DFT results

Be4ZrN4 in #15 by QSGW with the vertex -> vertex-corrected QSGW band gap 4.40 eV, smallest direct gap in vertex-corrected quasiparticle self-consistent GW 4.40 eV
TiNb7N12 in Pm by DFT (r2SCAN) -> shear modulus μ 162 GPa, Young modulus 415 GPa
B4As3P in I-42m by DFT (r2SCAN) -> shear modulus μ 145 GPa, Young modulus 329 GPa
KTaMoO6 in #3 by hybrid DFT (HSE06) -> magnetization M 0.0 μ_B/atom
Co4GeSi7 in Fd-3m by DFT (r2SCAN) -> magnetization M 0.0 μ_B/atom
MgNb2O4 in Pnnm by DFT (r2SCAN) -> weighted surface energy of the Wulff shape 1.77 J/m^2, largest {hkl} Wulff area fraction 31 %, particle flatness (Wulff model) 1.14, elongation of the equilibrium morphology 1.01, Wulff shape sphericity Ψ 0.93, ΔE_f (5 nm particle) -2.592 eV/atom
Sr12Pd12Ag12Zn8Ga in #221 by DFT (r2SCAN) -> mean atomic volume 22 Å3/atom
(10-1)-oriented Al2GeO5 surface in #15 by DFT (r2SCAN) -> ionisation energy 7.3 eV
ReGe2 in #12, Ga at infinite dilution by DFT (r2SCAN) -> enthalpy of solution of Ga 0.35 eV, solution enthalpy ΔH_sol of Ga at the solid solubility limit 0.61 eV, change in crystal volume on incorporating a single gallium impurity 0.4 Å3, ΔH_sol(saturation) − ΔH_sol(elemental reference) 0.25 eV
YZrNi2 in #31 by DFT (r2SCAN) -> ΔH_f -0.4 eV/atom
Pb2NiF6 in #139 by r2SCAN+U -> ΔH_f -2.5 eV/atom
(103)-oriented TiV2Tc2 surface in #123 by DFT (r2SCAN) -> WF 4.2 eV